Calculated properties

Formula; Space group; Case; experimental value; Theory; Remark; Electron band mass [m_e]
trigonal ZnS; P3m1; -; ZnS (phase not stated): electron mass = 0.28 m_e (at Γ); HSE06; -; 0.20
triclinic C10H12N4O5Te; P1; -; -; LDA; doubtful; 3.27
Pb3In4O9; R32; -; -; r2SCAN; -; 0.59
Sr2GeO2Se2; C2/m; -; -; r2SCAN; doubtful; 1.27
orthorhombic AsInO3; Pnma; -; -; GAM; -; 0.95
C6Br4S4; P21/c; -; -; HSE06+D3(BJ); -; 1.53
Cd3Mg3S2Se4; P3m1; -; -; PBEsol; -; 0.15
monoclinic Ba4Ca2SnGeTe8; C2/m; applied [001]–[010] shear of +1.5%; -; r2SCAN; -; 0.42
tetragonal RbNa2AgO2; I4/mmm; -; -; r2SCAN; -; 0.69
rhombohedral MgCdSSe; R3m; cell parameters taken from MgZnSSe; -; vdW-DF-C09; -; 0.17
orthorhombic Y2ScInN4; Fmmm; -; -; r2SCAN; -; 0.32
orthorhombic YSeCl; Pmmn; cell parameters taken from YSCl; -; HSE06+D3; -; 0.61